First-principles data

According to HISS+SOC, LiScZrCoCu2Al3 (Pm) has a calculated bandgap of 0.0 eV.

At the r²SCAN level, neutral Cu at an interstitial site in Mn2FeWO6 (R3) (40-atom host supercell) shows a mean density of states in a window of roughly ±0.4 eV centred on EF of 0.217 states/eV per atom, a spin polarization near the Fermi level of -90.35 %, a total spin moment ms of the cell of 15 μB and a maximum site-projected spin moment of 4.198 μB.

According to GGA-PBEsol, a 2D slab of silicon diphosphide has an ionization potential of 5.5 eV.

At the rMS-RPBEl level, a neutral As-on-In antisite defect (site 1 of 2) in InGa2N2As (P3m1) (48-atom host supercell) shows a calculated energy separation between the highest filled and lowest empty states of 0.000 eV.

According to r²SCAN, a neutral Ta monovacancy in TaW5Mo2 (Pbam) (32-site supercell, all Δμ = 0 relative to the elemental phases) (remark: doubtful) has an E_form of 4.8 eV.

At the HSE level, AgAl3AsPTe2 (I212121) shows a volume per atom of 26 Å³ per atom.

At the HSE12s level, a neutral Te-on-Y antisite defect (next to 3 In, 2 Te and 10 Y) in Y10In3Te3 (P-62m) (32-atom host supercell) shows a mean density of states in a window of roughly ±0.4 eV centred on EF of 0.679 states/eV per atom.

According to r²SCAN, the (11-20) surface of AcCuF6 (R-3m) (7.1 Å film) has an E_vac − E_CBM of 7.6 eV.

At the r2SCAN+SOC level, Au2Sb (P63/mmc) shows a mean density of states in a window of roughly ±0.2 eV centred on EF of 0.333 states/eV per atom.

According to r2SCAN+D3(BJ), TiP2O6F2 (P-3) (remark: doubtful) has a me* of 2.51 m_e.

According to r²SCAN, the (110) surface of TiIrO4 (I41md) (4.6 Å film) has a work function φ of 6.5 eV.

At the BEEF-vdW level, a Zn dopant on an In site in Sc4InSe6 (P21/m) (1 out of 4) (remark: doubtful: it includes the strain energy of another functional's geometry) shows a ΔE_sub of 0.5 eV.